DFT results

r2SCAN meta-GGA predicts that Ho6Zn23 (No. 225) has a Ho RMS displacement per axis at 0 K of 0.034 Å and a Zn RMS displacement per axis at 0 K of 0.046 Å.
r2SCAN+rVV10 gives CsGd2Ag3Te5 (No. 63) a Cs RMS displacement per axis at 0 K of 0.048 Å, an Ag RMS displacement per axis at 0 K of 0.050 Å, a Gd RMS displacement per axis at 0 K of 0.039 Å and a Te RMS displacement per axis at 0 K of 0.040 Å.
r2SCAN meta-GGA gives Y5Ni2Bi (No. 140) an Y RMS displacement per axis at 0 K of 0.046 Å, a Ni RMS displacement per axis at 0 K of 0.052 Å and a Bi RMS displacement per axis at 0 K of 0.035 Å.
r2SCAN meta-GGA gives Cu2Cd Laves phase (No. 194) a Cu RMS displacement per axis at 0 K of 0.046 Å and a Cd RMS displacement per axis at 0 K of 0.041 Å.
r2SCAN meta-GGA gives Rb3K3HgF8 (No. 166) a Rb RMS displacement per axis at 0 K of 0.053 Å, a K RMS displacement per axis at 0 K of 0.062 Å, a Hg RMS displacement per axis at 0 K of 0.039 Å and a F RMS displacement per axis at 0 K of 0.073 Å.
r2SCAN+U gives NiTiTeO6 (No. 163) a Ni RMS displacement per axis at 0 K of 0.042 Å, a Ti RMS displacement per axis at 0 K of 0.041 Å, a Te RMS displacement per axis at 0 K of 0.029 Å and an O RMS displacement per axis at 0 K of 0.052 Å.
r2SCAN meta-GGA gives Ca6SnO8 (Fm-3m) a Ca RMS displacement per axis at 0 K of 0.046 Å, a Sn RMS displacement per axis at 0 K of 0.030 Å and an O RMS displacement per axis at 0 K of 0.055 Å.
r2SCAN+rVV10 gives CH4LiN3 (No. 14) a Li RMS displacement per axis at 0 K of 0.084 Å, a C RMS displacement per axis at 0 K of 0.057 Å, a N RMS displacement per axis at 0 K of 0.068 Å and a H RMS displacement per axis at 0 K of 0.133 Å.
r2SCAN meta-GGA predicts that Sr4Hf3SnO12 (No. 2) has a Sr RMS displacement per axis at 0 K of 0.041 Å, a Hf RMS displacement per axis at 0 K of 0.027 Å, a Sn RMS displacement per axis at 0 K of 0.028 Å and an O RMS displacement per axis at 0 K of 0.059 Å.
r2SCAN+U predicts that CuCoAlO4 (No. 91) has a Cu RMS displacement per axis at 0 K of 0.035 Å, a Co RMS displacement per axis at 0 K of 0.039 Å, an Al RMS displacement per axis at 0 K of 0.042 Å and an O RMS displacement per axis at 0 K of 0.050 Å.
r2SCAN+U gives La2MnGaO6 (No. 14) a La RMS displacement per axis at 0 K of 0.034 Å, a Mn RMS displacement per axis at 0 K of 0.036 Å, a Ga RMS displacement per axis at 0 K of 0.035 Å and an O RMS displacement per axis at 0 K of 0.058 Å.
r2SCAN meta-GGA gives Fe15Ni (No. 221) a Fe RMS displacement per axis at 0 K of 0.039 Å and a Ni RMS displacement per axis at 0 K of 0.039 Å.
r2SCAN+rVV10 predicts that Mg4Se3S (No. 31) has a Mg RMS displacement per axis at 0 K of 0.061 Å, a Se RMS displacement per axis at 0 K of 0.047 Å and a S RMS displacement per axis at 0 K of 0.055 Å.
r2SCAN meta-GGA gives Ba7CaIr2O12 (No. 155) a Ba RMS displacement per axis at 0 K of 0.037 Å, a Ca RMS displacement per axis at 0 K of 0.046 Å, an Ir RMS displacement per axis at 0 K of 0.027 Å and an O RMS displacement per axis at 0 K of 0.060 Å.
r2SCAN meta-GGA gives WC-type MoN a Mo RMS displacement per axis at 0 K of 0.031 Å and a N RMS displacement per axis at 0 K of 0.054 Å.
r2SCAN+rVV10 gives Rb3ZnBr5 (Pnma) a Rb RMS displacement per axis at 0 K of 0.059 Å, a Zn RMS displacement per axis at 0 K of 0.051 Å and a Br RMS displacement per axis at 0 K of 0.059 Å.
r2SCAN meta-GGA predicts that Ag2HgGeS4 (No. 121) has an Ag RMS displacement per axis at 0 K of 0.059 Å, a Hg RMS displacement per axis at 0 K of 0.048 Å, a Ge RMS displacement per axis at 0 K of 0.042 Å and a S RMS displacement per axis at 0 K of 0.055 Å.
r2SCAN meta-GGA predicts that Zr3N2 (No. 71) has a Zr RMS displacement per axis at 0 K of 0.033 Å and a N RMS displacement per axis at 0 K of 0.052 Å.
r2SCAN+U predicts that Ba5Ho8Mn4O21 (No. 87) has a Ba RMS displacement per axis at 0 K of 0.037 Å, a Ho RMS displacement per axis at 0 K of 0.029 Å, a Mn RMS displacement per axis at 0 K of 0.040 Å and an O RMS displacement per axis at 0 K of 0.059 Å.
r2SCAN+U predicts that NiTeO4 (P21/c) has a Ni RMS displacement per axis at 0 K of 0.039 Å, a Te RMS displacement per axis at 0 K of 0.027 Å and an O RMS displacement per axis at 0 K of 0.053 Å.
r2SCAN+rVV10 gives RbPb2Br5 (No. 140) a Rb RMS displacement per axis at 0 K of 0.057 Å, a Pb RMS displacement per axis at 0 K of 0.044 Å and a Br RMS displacement per axis at 0 K of 0.053 Å.
r2SCAN meta-GGA gives Gd3SbO3 (No. 12) a Gd RMS displacement per axis at 0 K of 0.033 Å, a Sb RMS displacement per axis at 0 K of 0.037 Å and an O RMS displacement per axis at 0 K of 0.058 Å.
r2SCAN meta-GGA gives Na3GaS3 (No. 14) a Na RMS displacement per axis at 0 K of 0.077 Å, a Ga RMS displacement per axis at 0 K of 0.046 Å and a S RMS displacement per axis at 0 K of 0.062 Å.
r2SCAN+rVV10 gives Sr2CuO2Br2 (No. 139) a Sr RMS displacement per axis at 0 K of 0.040 Å, a Cu RMS displacement per axis at 0 K of 0.040 Å, an O RMS displacement per axis at 0 K of 0.059 Å and a Br RMS displacement per axis at 0 K of 0.046 Å.
r2SCAN+rVV10 predicts that Bi2Sb2S3 (No. 166) has a Bi RMS displacement per axis at 0 K of 0.037 Å, a Sb RMS displacement per axis at 0 K of 0.043 Å and a S RMS displacement per axis at 0 K of 0.058 Å.
r2SCAN meta-GGA predicts that LaCuGa3 (No. 107) has a La RMS displacement per axis at 0 K of 0.035 Å, a Cu RMS displacement per axis at 0 K of 0.045 Å and a Ga RMS displacement per axis at 0 K of 0.044 Å.
r2SCAN meta-GGA gives olivine Li2ZnCl4 a Li RMS displacement per axis at 0 K of 0.111 Å, a Zn RMS displacement per axis at 0 K of 0.053 Å and a Cl RMS displacement per axis at 0 K of 0.062 Å.
r2SCAN meta-GGA predicts that YAgW2O8 (No. 12) has an Ag RMS displacement per axis at 0 K of 0.054 Å, an Y RMS displacement per axis at 0 K of 0.036 Å, a W RMS displacement per axis at 0 K of 0.028 Å and an O RMS displacement per axis at 0 K of 0.057 Å.
r2SCAN meta-GGA gives HfP2S6 (P42/m) a Hf RMS displacement per axis at 0 K of 0.037 Å, a P RMS displacement per axis at 0 K of 0.048 Å and a S RMS displacement per axis at 0 K of 0.058 Å.
r2SCAN meta-GGA predicts that YbHCl (No. 129) has an Yb RMS displacement per axis at 0 K of 0.036 Å, a H RMS displacement per axis at 0 K of 0.133 Å and a Cl RMS displacement per axis at 0 K of 0.055 Å.
r2SCAN+U predicts that TiTa3O6 (No. 148) has a Ti RMS displacement per axis at 0 K of 0.038 Å, a Ta RMS displacement per axis at 0 K of 0.025 Å and an O RMS displacement per axis at 0 K of 0.053 Å.
r2SCAN+rVV10 gives Ag2CuTaTe4 (No. 111) an Ag RMS displacement per axis at 0 K of 0.048 Å, a Cu RMS displacement per axis at 0 K of 0.050 Å, a Ta RMS displacement per axis at 0 K of 0.033 Å and a Te RMS displacement per axis at 0 K of 0.041 Å.